Calculated properties

substitutional N_O in a TiN(111)/o-Hf0.5Zr0.5O2/TiN(111) stack, 1.1 Å from the electrode's outer plane at interface 1, at a site bonded to 3 Ti + 1 Zr, 6.3×10¹³ per cm² by LAK (remark: one site in one model; the oxide holds a little charge at the Fermi level; only its sign was checked against measurements) -> electron barrier shift (positive for an increase in effective work function) -0.01 eV
reaction IrO(Cp)* → IrO* + (Cp)* on Ir(111) by r2SCAN+rVV10//rev-vdW-DF2 (remark: this method puts whole depositions too far uphill) -> energy of reaction with all species adsorbed separately -0.67 eV
isolated neutral K–Sb diatomic system, lowest electronic state found, relative to the separate atoms by scalar-relativistic CCSD(T) (remark: not checked against measurements) -> potential energy of interaction with the atoms 2 Å apart 4.757 eV, potential energy of interaction with the atoms 2.2 Å apart 2.534 eV, potential energy of interaction with the atoms 2.4 Å apart 1.047 eV, potential energy of interaction with the atoms 2.6 Å apart 0.100 eV, potential energy of interaction with the atoms 2.8 Å apart -0.539 eV
amorphous InGaZnO4, Ga atom (with a share of the trapped electrons; neighbours O at 1.84, 1.90 and 1.99 Å; nearest metal Zn at 2.51 Å; 1.69 Å from the defect) at an O vacancy (charge 0; the missing O was bonded to 1 In, 1 Ga and 2 Zn; nearest metals Ga at 1.7 Å, Zn at 1.8 Å, Zn at 2.3 Å, In at 2.4 Å and Zn at 3.2 Å) by r2SCAN (remark: not checked against measurements; a learned potential made the glass; with the core hole its sign may differ) -> Ga 1s binding energy shift in the initial-state approximation, relative to the Ga mean in the pristine film -0.28 eV, initial-state contribution to the Ga 1s binding energy shift, referenced to the same atom with no defect present -0.17 eV
reaction Ti(cyclo[CCHCHCHCHCH])* → Ti* + cyclo[CCHCHCHCHCH]* on Si-terminated C54-TiSi2(111) by harmonic transition-state theory on optB88-vdW//rev-vdW-DF2 (remark: the same calculation in rev-vdW-DF2 missed its lab check on barriers; only an estimate, as no saddle converged) -> log10 kf(200 °C) in s⁻¹ 3.2, log10 kf(300 °C) in s⁻¹ 5.0, log10 kf(400 °C) in s⁻¹ 6.3, lg(k_rev/s⁻¹) at 300 °C, site-normalised, unit coverages 12.2
amorphous TiO2 with 4.1 OH per 100 Å² of surface, full inhibitor layer of aniline (bound by aniline + OH* → C6H6N* + H2O), 1.46 nm² cell, 2.7 molecules per nm² by r2SCAN+rVV10 (remark: this method missed its lab check on layers' densities and losses; one patch of a glass that a learned potential made; the full layer is unfavourable at 200 °C and 100 Pa) -> mean energy of reaction per molecule 0.32 eV, reaction energy for re-adsorption of the most weakly bound molecule 0.28 eV
Ru (ruthenium metal) [No. 194], freestanding 1.07 nm thick membrane with (0001) surface orientation, made, 5 atomic layers by RPBE on rescaled r2SCAN geometries -> electronic density of states at the Fermi energy, N(EF) 1.24 states/(eV atom)
clean (100) surface of silicon with p(2×2) ordering of buckled dimers, surface Si atom (bonded to 3 Si, and to C of the adsorbate; 0.2 Å below the adsorbate-free surface's top heavy atom) beside reacted AlEt3 (split into C4H10Al (on Si) and C2H5 (on Si)), coverage 0.85 per nm² by r2SCAN ΔSCF on r2SCAN+rVV10 geometries (remark: its lab check passed, but had no case like this; other products may be lower) -> Si 2p3/2 BE (vs. E_vac of the adsorbate-free surface, one-point calibration to experiment) 104.40 eV, ΔBE(Si 2p3/2) vs. the substrate peak 0.15 eV, initial-state contribution to the Si 2p3/2 core-level shift relative to the substrate peak -0.04 eV, final-state (screening) contribution to the Si 2p3/2 binding energy shift from the substrate line 0.19 eV
gas-phase reaction H2 → 2 H by rev-vdW-DF2//PBE0-D3(BJ) (remark: not checked against measurements) -> reaction enthalpy at 298 K 446.3 kJ mol⁻¹
polar orthorhombic (Pca21) HfO2 with Cd on 9.38% of the cation sites and compensating vacancies on 4.69% of the O sites, stress-free, one quasi-random Hf29Cd3O61 cell, single domain, axis 1 the long one and 3 along the polarization as counted from fluorite by r2SCAN+rVV10 -> electronic (clamped-ion) part of the piezoelectric coefficient e33 0.51 C/m2, relaxed-ion minus clamped-ion piezoelectric constant e33 -1.65 C/m2, C33 (clamped-ion) 432 GPa
Ti-doped m-Hf0.5Zr0.5O2 (P21/c), 6.25 cat% Ti, clamped to the polar phase's (111) plane at +2% biaxial strain, in its own lowest orientation, one quasi-random Hf15Zr15Ti2O64 cell by r2SCAN+rVV10 -> effective coordination of O atoms 3.4, average bond length of O 2.120 Å
HfO2:(In,Ta) in the polar Pca2₁ phase, on 3.12% and 3.12% of cation sites respectively, stress-free, one quasi-random Hf30InTaO64 cell, uniform polarization reversal with the polar and spacer layers swapping roles by r2SCAN+rVV10 -> mean anion travel with respect to the cation sublattice 0.571 Å, effective charge of an anion over its travel -1.95 e
(11-20)-plane 180° domain wall of wz-AlN, the armchair inversion boundary, at -2% biaxial strain across the polar axis by r2SCAN+rVV10 -> mean Al bond length in the bulk-like region of a domain 1.870 Å, ⟨d(Al)⟩ at the DW 1.861 Å, d_mean(Al) at the domain-wall-motion transition state 1.857 Å
W_In with added H near the a-Al2O3/a-In3GaZn2O8 interface, 6.5 Å into the amorphous In3GaZn2O8 from interface 1 by HISS (remark: one site in one model; shallow levels aren't counted) -> stable defect charge at EF − EV = 0, with EV that of a-In3GaZn2O8 4 e, charge state of lowest formation energy at the conduction band minimum of amorphous In3GaZn2O8 3 e
solid Si2I6, molecular crystal, space group Pnma, 4 formula units per primitive cell by rev-vdW-DF2 (remark: this method missed its lab check on differences between like compounds) -> ZPE(gas) − ZPE(crystal) -1.1 kJ mol⁻¹
SiH2N(C(CH3)(NCH(CH3)2))(CH(CH3)2)* → SiHN(C(CH3)(NCH(CH3)2))(CH(CH3)2)* + H* on Si-terminated NiSi2(111) by optB88-vdW//rev-vdW-DF2 (remark: not checked against measurements) -> energy of reaction with all species adsorbed separately 0.08 eV